Calculated properties

At the r²SCAN level, LaMgAsO (P4/nmm, No. 129) shows a lowest optical phonon at the zone centre (negative if imaginary) of 55.40 cm⁻¹.

According to r²SCAN+D3(BJ)-ATM, rock-salt CaO (Fm-3m) (+0.8% biaxial strain in the (111) plane) has a lowest optical phonon at the zone centre (negative if imaginary) of 281.4 cm⁻¹, a mean electronic relative permittivity of 3.523, a long-wavelength refractive index (mean over directions) of 1.877 and a birefringence (extraordinary less ordinary index) of -0.006. Experimentally, unstrained CaO (lime, cubic, Fm-3m) has a refractive index of 1.837 (at 589 nm). Experimentally, unstrained CaO (rocksalt, Fm-3m) has an electronic permittivity of 3.33.

At the HSE level, ScIn3AlN5 (scandium indium aluminum nitride) (R3m, No. 160) shows a lowest optical phonon at the zone centre (negative if imaginary) of 57.77 cm⁻¹.

At the PET-OMAD-S (machine-learned potential) level, LaAuGa6 intermetallic (P4/mmm, No. 123) (10 GPa) shows a lowest optical phonon at the zone centre (negative if imaginary) of 25.13 cm⁻¹.